Simulation summary

the reaction C4H14N3⁺(aq) ⇌ C4H13N3(aq) + H⁺(aq) (ligand, in any protonation state: diethylenetriamine) was studied in DLPNO-CCSD(T)/CBS//B3LYP-D4 plus ωB97M-V/SMD solvation with no outer waters and a literature proton hydration energy (remark: the same calculation in ωB97M-V/SMD missed its lab check; the method's mean absolute error on like measurements is 3.2 log units), where its pK_a at 25 °C equals 12.1.

Mode I cleavage on (100) in magnesium oxide (Fm-3m, No. 225) (cut between atomic planes 2.10 Å apart, with Mg and O outermost on both sides) was studied in DFT (r2SCAN), where its tensile stress across the cleavage plane when rigidly opened by 1.05 Å equals 10.4 GPa, its tensile stress across the cleavage plane when rigidly opened by 1.4 Å equals 5.94 GPa, its tensile stress across the cleavage plane when rigidly opened by 1.9 Å equals 2.82 GPa, its tensile stress across the cleavage plane when rigidly opened by 2.6 Å equals 0.98 GPa and its tensile stress across the cleavage plane when rigidly opened by 3.6 Å equals 0.19 GPa.

Within hybrid DFT (HSE06), a substitutional Mg impurity at the Hf site neighboring a substitutional C impurity at the O site (MgHf–CO) in hafnia (Pca2_1, No. 29) (in its lowest form at each charge) (remark: not checked against measurements) is found to have a relaxation volume in charge state +1 with the Fermi level at the valence band maximum of 1.6 Å³ and a V_rel (q = +1, E_F = CBM) of 3.0 Å³.

Within r²SCAN+rVV10, one molybdenum atom on an unsupported, defect-free monolayer of 1T-HfSe2 (at the transition state for passing through) is found to have a deformation energy of the sheet of 4.19 eV.

Within LAK on r²SCAN geometries, an O atom (bonded to 1 In and 3 Zn; to 1 In, 1 Ga and 2 Zn without the defect; 3.02 Å from the defect) at an O vacancy holding one H (charge +1; as H on metal; the missing O was bonded to 1 In, 1 Ga and 1 Zn; nearest metals Zn at 1.7 Å, In at 2.1 Å, Ga at 2.5 Å, Ga at 3.0 Å and Zn at 3.6 Å) in a-InGaZnO (In:Ga:Zn = 2:1:1) (remark: such values missed their lab check; a learned potential made the glass; includes a lasting rearrangement of the glass) is found to have a ¹⁷O quadrupole coupling C_Q (eQV_zz/h) of 3.20 MHz.

AlCl3 adsorbed on α-cristobalite SiO2(101) with 2.4 OSiMe3 and 2.4 OH per nm² (coverage 0.61 per nm², intact) was studied in rev-vdW-DF2//r²SCAN+rVV10 (remark: not checked against measurements; distant slab atoms move, so it may depend on the cell's size; one of several forms of this termination; counts from the monomer, though the vapour can be largely dimers), where its energy of adsorption, negative when adsorption is favorable equals -1.35 eV.

CdTiO3 (perovskite) (stress-free, space group Pna21, pseudocubic axes a ≤ b ≤ c, single domain at 0 K and fixed strain) was studied in DFT (LDA) (remark: the same calculation in r2SCAN+rVV10 missed its lab check; the cell is polar, so this may be a frozen ferroelectric's response), where its lowest principal static dielectric constant equals 134, its intermediate principal static relative permittivity equals 143 and its largest principal static dielectric constant equals 209.

Within DFT (r2SCAN), an O atom (bonded to 2 Ga and 1 Zn at 1.84 to 1.99 Å) in InGaZnO4 quenched into the amorphous state at 270 K ps⁻¹ (defect-free, quenched sample 2) (remark: such values missed their lab check; a learned potential made the glass) is found to have a ¹⁷O quadrupole coupling C_Q (eQV_zz/h) of 5.47 MHz and a quadrupolar asymmetry parameter η_Q of 0.45.

gaseous ZrI2 (name: zirconium diiodide) was studied in CCSD(T)//ωB97X-D3(BJ) (remark: not checked against measurements; a ground state's spin is unsure; probably a little low, as the bonds to iodine come out too short), where its anion vertical detachment energy equals 1.68 eV.

Within hybrid DFT (HSE06), oxygen vacancy in amorphous mixed Ga–Zn oxide, metal ratio Ga:Zn = 1:1 (162-atom sample no. 8, Fermi level at the conduction band minimum, against ½O2) (remark: a learned potential made the glass; not checked against measurements) is found to have a formation energy at the most stable site in charge state +2 of 2.67 eV and a formation energy at the most stable site in charge state 0 of 2.98 eV.

Within PBE0-D3(BJ) on r²SCAN+rVV10 geometries, the reaction Si-H + H2O → Si-OH + H2 of one molecule with one Si-H bond in Si-rich a-SiN:H with 13 at.% H (Si52N56H16 model) (lowest found in a search over such bonds) (remark: barely checked against measurements; the glass is a bond-switching model; probably about 0.2 eV too low, to judge by coupled cluster on molecules) is found to have a transition state energy E_TS (referenced to the free gas and pristine glass) of 0.73 eV.

Within PBEsol + Boltzmann transport with a constant mean free path, α-calcium digermanide (r2SCAN structure) (remark: not checked against measurements) is found to have a three-axis average of the transverse orbital MR at a field-mean free path product of 100 T nm of 1.9 %, a three-axis average of the transverse orbital MR at a field-mean free path product of 1000 T nm of 89 %, an orbital Δρ_∥/ρ_0 averaged over three axes at Bℓ = 100 T·nm of 0.55 % and an orbital Δρ_∥/ρ_0 averaged over three axes at Bℓ = 1000 T·nm of 15 %.

Within ωB97M-V//ωB97X-D3(BJ), gaseous [AlI3]2 (name: aluminium triiodide dimer) is found to have a vertical ionization potential of 9.27 eV.

SiH4 adsorbed on Cu(100), with half a layer of Cl in fourfold hollows (c(2×2)) (coverage 0.99 per nm², intact) was studied in r²SCAN+rVV10, where its slab deformation energy equals 0.00 eV, its adsorbate preparation energy equals 0.00 eV, its interaction energy between the distorted adsorbate and distorted surface equals -0.17 eV, its change in nonlocal dispersion energy on adsorption equals -0.12 eV, its change in zero-point energy upon adsorption equals 0.03 eV and its highest harmonic vibrational frequency of the adsorbate equals 2240 cm-1.

polar o-ZrO2 with 6.25% of the cations replaced by Si (clamped to the polar phase's (001) plane at +1% biaxial strain, in its own lowest orientation, one quasi-random Zr30Si2O64 cell) was studied in DFT (LDA) (remark: not checked against measurements; the best-oriented polar phase is strongly distorted), where its energy difference with respect to the film in the monoclinic phase equals 32.1 meV per formula unit.

the first transition state in the aqueous cleavage of the As-O bond of As(OH)2-OAs(OH)2 (a cluster model of the native oxide of a III-V compound of As) by OH⁻ (3 further explicit waters, etchant at 1 mol/L, associative path; at this point: As-O forms) was studied in B3LYP-D4/C-PCM, where its r(As–O_leaving) equals 1.853 Å, its abs(ν_imag) equals 69 cm-1, its bond-forming As–O distance equals 2.548 Å and its angle of the bond being formed to the leaving-group bond equals 165 deg.